Simulation summary

Crystal & Case & Method & Remark & Energy of the final state relative to the neutral passivated site alone and H2O in the gas [eV] \\
\hline
Si dangling bond back-bonded to three Si atoms near the HfO2/Si(001) interface & 0.7 Å into the Si from interface 2, the lower (001) face of Si against HfO2, total charge 0, reaction: Si-F + H2O → Si-OH + HF & HSE06 hybrid DFT & one path at one site in one model; an end point may not be fully relaxed; the path dips below its end; not checked against measurements & -0.23 \\